DFT results

When an In dopant on an Al site (site 2 of 3) in hexagonal MoAl5 (space group P6322) (1/30 substitution) is calculated with HSE06 hybrid DFT (remark: doubtful: it includes the strain energy of another functional's geometry), the substitution energy is 1.18 eV.
We ran r2SCAN0 on a S dopant on an O site (site 1 of 4) in vesignieite BaH2Cu3V2O10 (space group C2/m) (1/20 substitution) (remark: not the ground state; doubtful) and found that its computed widest gap near the Fermi level is 3.702 eV, its computed gap between filled and empty levels is 3.702 eV, its net spin moment of the cell is 2 μB and its largest spin moment on one atom is 0.816 μB.
When rhombohedral LuY2FeCo8 (space group R3m) is calculated with N12 (remark: doubtful: it includes the strain energy of another functional's geometry), the energy of mixing from LuY2Fe9 and LuY2Co9 in the R-3m structure is -16.50 meV/atom.
We ran r2SCAN meta-GGA on a (10-10)-oriented hexagonal MgLaAg2 surface (space group P63/mmc) (film thickness 12.5 Å) and found that its surface energy is 1.12 J/m2.
We ran rVV10 on a neutral vacancy on the Pd sublattice in 1T-PdSe2 (27 atoms per supercell) and found that its density of states within about 0.4 eV of the Fermi level is 0.508 states/eV per atom.
When a (001)-oriented cubic ZrS2 surface (space group Fd-3m) (film thickness 12.9 Å) is calculated with HSE06 hybrid DFT, the surface energy is 0.51 J/m2.
When a neutral vacancy on the Pt sublattice (next to 9 Pt and 3 W) in rhombohedral WPt5 (space group R32) (24 atoms per supercell) is calculated with HSE06 hybrid DFT, the density of states within about 0.4 eV of the Fermi level is 0.613 states/eV per atom.
We ran DFT (PBEsol) on In substituting for Ge in BaPdGeSi2 (space group I4mm) (1 in 5) and found that its substitution energy is 0.42 eV.
When tetragonal La2Sc2Sb2P (space group I4/mmm) is calculated with r2SCAN-L, the density of states within about 0.2 eV of the Fermi level is 0.923 states/eV per atom.
When a (110)-oriented orthorhombic Cd2ZnSSe2 surface (space group Cmc21) (film thickness 18.6 Å) is calculated with r2SCAN meta-GGA, the ionization energy is 5.73 eV.
When Si substituting for Sb in InSb (space group P3m1) (1 in 18) is calculated with HSE06 hybrid DFT (remark: doubtful), the substitution energy is 1.43 eV.
When rhombohedral La3Ga6Si5Ge (space group R3) is calculated with r2SCAN+D3(BJ)+SOC (remark: doubtful: it includes the strain energy of another functional's geometry), the energy of mixing from LaGa2Ge2 and LaGa2Si2 in the P-3m1 structure is -0.339 meV/atom.